Calculated properties

niobium molybdenum arsenide (NbMoAs4) (P2/m)
functional: r2SCAN
cell volume per atom: 17.6 Å3/atom

tantalum molybdenum tungsten nitride (Ta4Mo3WN4) (I4mm)
functional: PET-OMat-S (machine-learned potential)
cell volume per atom: 12.6 Å3/atom

MoFe2Pt3 (P4/mmm)
functional: r2SCAN
DOS near EF (about ±0.4 eV): 0.623 states/eV per atom
spin polarization P close to the Fermi level: -27.04 %
max. atomic spin moment ms: 3.258 μB

titanium sulfide (TiS) (P-6m2), oxygen on the sulfur site, 1 in 18
functional: PBEsol
DOS near EF (about ±0.4 eV): 0.311 states/eV per atom

intermetallic CuInGa3 (P2_1/m)
functional: r2SCAN
shortest nearest-neighbor distance: 2.472 Å

tantalum sulfide (TaS2), two-dimensional structure
functional: r2SCAN
unit cell dimension a: 3.339 Å
out-of-plane distance between the outermost atoms: 3.100 Å

cesium calcium fluoride (Cs2CaF4) (I4/mmm), (001)-oriented surface, 22.1 Å film
functional: LDA
computed E_gap: 5.30 eV

intermetallic Sc2VNi9 (P4/mmm)
functional: LDA
DOS near EF (about ±0.4 eV): 0.726 states/eV per atom

cobalt germanide (CoGe) (Pnma), (001)-oriented surface, 9.1 Å film
functional: HSE06
DOS near EF (about ±0.2 eV): 0.417 states/eV per atom

In3AlSb4 (I-42m), Cd substituting for In (site 2 of 2), 1 in 12
functional: r2SCAN
energy of substitution: 0.66 eV

rubidium bismuth fluoride (Rb3BiF6) (R3), neutral vacancy on the rubidium sublattice (site 2 of 3), 30-atom cell
functional: r2SCAN
net μ_spin per cell: 1 μB
max. atomic spin moment ms: 0.179 μB

Al2O3 (Pbcn), Hg substituting for Al, 1 in 16
functional: HSE06
unit cell dimension a: 7.124 Å
lattice constant b: 4.839 Å
length of lattice vector c: 4.979 Å
⟨d⟩ from the doped site to its 6 NNs: 2.182 Å
per-atom volume change ΔV/V0: 3.738 %